[HISS] H_i point defect near the interface of a-HfO2 on a-InGa3Zn2O8, 6.3 Å into the amorphous InGa3Zn2O8 from interface 1, bonded to 1 O at charge +1, bonded to 1 Ga + 1 Zn at charge -1 (remark: one site in one model; one charge is only metastable; the glass itself may hold the carrier; includes a wider rearrangement of the stack; not converged with the cell's size; the same calculation in HSE06 missed its lab check): transition level above valence band of amorphous InGa3Zn2O8 (+1/-1) = 4.35 eV
[DFT-r2SCAN] an O vacancy with added N near the interface of amorphous Al2O3 on amorphous InGa3Zn2O8, 1.1 Å into the amorphous InGa3Zn2O8 from interface 1 (remark: one site in one model; the glass itself may hold the carrier; includes a wider rearrangement of the stack; an unsure charge correction; its depth differs with its charge; the same calculation in HSE06 missed its lab check): transition level above valence band of amorphous InGa3Zn2O8 (+4/+2) = 0.86 eV